First-principles data

When ZrAs₂O₆F₂ (space group P3̄m1, no. 164) is calculated with GGA-PBEsol, the calculated electronic band gap is 3.8 eV.
When NaBrF₂ (space group P6₃/mmc, no. 194) is calculated with GGA-PBEsol, the calculated electronic band gap is 1.5 eV.